Calculated properties

At the GW (G0W0 from r2SCAN) level, a neutral Se-on-S antisite (site 2 of 2) in W2SSe3 (P3m1) (48-atom cell) shows a theoretical largest eigenvalue gap in the neighborhood of the Fermi level of 1.187 eV and a theoretical HOMO-LUMO energy gap ΔEHL of 1.187 eV.